Simulation summary

| Crystal | Space group | Method | Formation energy [eV/atom] |
|---|---|---|---|
| In4GaPSb4 | R3m | DFT-HSE06 | -0.17 |